Calculated properties

* YPd12B4 (Im-3): r2SCAN meta-GGA abs. cross section per particle volume (small sphere in water, 400–700 nm) 18 μm²/μm³, abs. cross section per particle volume (small sphere in water, 700–1350 nm) 5.3 μm²/μm³
* Ba3Au4Ge2 (C2/m, #12): r2SCAN meta-GGA abs. cross section per particle volume (small sphere in water, 400–700 nm) 30 μm²/μm³, abs. cross section per particle volume (small sphere in water, 700–1350 nm) 5.8 μm²/μm³
* La2NbRh4As3 (P-4m2, #115): r2SCAN meta-GGA abs. cross section per particle volume (small sphere in water, 400–700 nm) 11 μm²/μm³, abs. cross section per particle volume (small sphere in water, 700–1350 nm) 4.4 μm²/μm³
* Sc2PdGa9 (P4/mmm, #123): r2SCAN meta-GGA abs. cross section per particle volume (small sphere in water, 400–700 nm) 9.6 μm²/μm³, abs. cross section per particle volume (small sphere in water, 700–1350 nm) 2.7 μm²/μm³
* Y4GaTeSe2 (P2/m, #10): r²SCAN+rVV10 abs. cross section per particle volume (small sphere in water, 400–700 nm) 22 μm²/μm³, abs. cross section per particle volume (small sphere in water, 700–1350 nm) 10 μm²/μm³
* Rh2GaAl (P4/mmm, #123): r2SCAN meta-GGA abs. cross section per particle volume (small sphere in water, 400–700 nm) 16 μm²/μm³, abs. cross section per particle volume (small sphere in water, 700–1350 nm) 7.9 μm²/μm³
* YScW4 (F-43m, #216): r2SCAN meta-GGA abs. cross section per particle volume (small sphere in water, 400–700 nm) 12 μm²/μm³, abs. cross section per particle volume (small sphere in water, 700–1350 nm) 5.4 μm²/μm³
* HfPdGa2 (P4/mmm, #123): r2SCAN meta-GGA abs. cross section per particle volume (small sphere in water, 400–700 nm) 16 μm²/μm³, abs. cross section per particle volume (small sphere in water, 700–1350 nm) 5.9 μm²/μm³